First-principles data

crystal	space group	case	theory	shear elastic modulus [GPa]	Young's modulus of elasticity [GPa]
GdThN2	I41/amd	-	r2SCAN	96	243
MnRhPdSb	F-43m, #216	-	r2SCAN	25	72
CuTh2Te6	Pm	-	r2SCAN+rVV10	27	70
ordered W₀.₇₅Mo₀.₂₅O₂	P1, #1	treated as non-magnetic	r2SCAN	118	309